Calculated properties

According to GGA-PBEsol, a (11-20) slab of hexagonal Zr4C2SbS (space group P-6m2) (6.8 Å film) has a N(E) within ~0.2 eV of EF of 0.560 states/eV per atom. According to LDA, cubic intermetallic MnFe2Ga (space group Fm-3m) (remark: not the ground state) has a N(E) within ~0.2 eV of EF of 0.529 states/eV per atom, a ⟨vF⟩ of 1.485 10⁵ m/s, a spin polarization ratio near the Fermi energy of 74.62 % and a maximum local spin moment of 2.294 Bohr magnetons. At the r²SCAN level, the (001) surface of Hf2Sn (space group I4/mmm) (14.4 Å film) shows a N(E) within ~0.2 eV of EF of 1.103 states/eV per atom. At the HSE06 level, a (11-20) slab of rhombohedral Ta2VC2 (tantalum vanadium carbide) (space group R-3m) (6.1 Å film) shows a N(E) within ~0.2 eV of EF of 0.454 states/eV per atom.